formula, symmetry, method, result
Ru₂SnZr, "P4/mmm, #123", r2SCAN, resistivity–mean free path product along the worst axis 249 ×10⁻¹⁶ Ω m²
As₂SbY₃, "P-3m1, #164", r²SCAN+rVV10, resistivity–mean free path product along the worst axis 70.7 ×10⁻¹⁶ Ω m²
AgCoLa₄, "C2/c, #15", r2SCAN, resistivity–mean free path product along the worst axis 35.7 ×10⁻¹⁶ Ω m²; current spin polarisation P 13 %
NiRhSc, "Imma, #74", r2SCAN, resistivity–mean free path product along the worst axis 12.2 ×10⁻¹⁶ Ω m²
CuRhTi₄, "P4/mmm, #123", r2SCAN, resistivity–mean free path product along the worst axis 44.1 ×10⁻¹⁶ Ω m²
AgAuSe₂, "C2/m, #12", r2SCAN, resistivity–mean free path product along the worst axis 171 ×10⁻¹⁶ Ω m²
AlCaZn, "Pnma, #62", r2SCAN, resistivity–mean free path product along the worst axis 25.6 ×10⁻¹⁶ Ω m²
CuLaOSb, "P4/nmm, #129", r2SCAN, resistivity–mean free path product along the worst axis 89.0 ×10⁻¹⁶ Ω m²